Computed values

1. La3ZnCdSn2 (space group Imm2, No. 44): MACE-MPA-0 (machine-learned potential) (remark: doubtful: the cell and its end members may not have kept one structure) enthalpy of mixing ΔH_mix from the Immm end members La3Zn2Sn2 and La3Cd2Sn2 0.280 meV atom⁻¹